DFT results

1. bare (0001) surface of α-Al2O3, C atom (bonded to 2 H, O and C) of intact adsorbed EtOH, coverage 0.73 per nm²: HSE06 ΔSCF on r²SCAN+rVV10 geometries core-level C 1s binding energy (from the vacuum level of the adsorbate-free surface, calibrated to one measured line) 292.66 eV